Calculated properties

We ran PBEsol on K2NaBi (F-43m, No. 216) and found that its lowest q = 0 optical phonon frequency ν_opt (minus sign if imaginary) is 66.28 cm^-1, its directionally averaged lattice thermal conductivity κ_L at 300 K is 0.512 W m-1 K-1 and its isotopically pure lattice thermal conductivity κ_pure at 300 K, averaged over x, y and z is 0.512 W m-1 K-1.